Simulation summary

Q: What does PBEsol give for V2Fe3Al (space group P4/mmm)?
A: The volume is 11 Å³ per atom.

Q: What does PBEsol give for Zn6Sn (space group R-3m)?
A: The volume is 17 Å³ per atom.